Compound & Space group & Method & Remark & Mean electron effective mass [electron masses] \\
\hline
Lu₄SSe₅ & Pm & LMBJ & - & 0.70 \\
NbS₄Y & I4₁/a & TM & - & 1.19 \\
CdI₆InRb & P312 & r2SCAN & - & 0.68 \\
Br₄RbSTa & C2 & r2SCAN+D3(BJ) & - & 1.24 \\
CdCs₂O₄Zn₂ & C2/m & mTASK & - & 0.43 \\
Na2InRhCl6 & R3 & PBEsol & - & 0.77 \\
CsCaScF6 & P-6 & LDA & doubtful & 7.42 \\
Mg₂Se₂TeZn & I-4m2 & LMBJ & - & 0.25 \\
Al₃As₃InSb & Pm & TASK & - & 0.16 \\
HgMg₂S₅Zn₂ & R3m & AM05 & - & 0.19 \\
GaO₃Sn & P-31m & r2SCAN & - & 0.24 \\
AgAl₂CuSe₂Te₂ & P1 & LDA & - & 0.11 \\